La2Rh3ZnSn4 (space group P-4m2, No. 115) / r2SCAN / σ_abs/V for a small spherical nanoparticle in water at λ = 400–700 nm 22 μm²/μm³ / σ_abs/V for a small spherical nanoparticle in water at λ = 700–1350 nm 7.0 μm²/μm³
Rb(NH3)2Se (space group C2/c, No. 15) / r²SCAN+rVV10 / σ_abs/V for a small spherical nanoparticle in water at λ = 400–700 nm 4.5 μm²/μm³ / σ_abs/V for a small spherical nanoparticle in water at λ = 700–1350 nm 18 μm²/μm³